indium aluminum antimonide In2AlSb3 (P3m1), (11-20) slab, film thickness 6.8 Å / HSE06@PBE / calculated energy band gap: 0.57 eV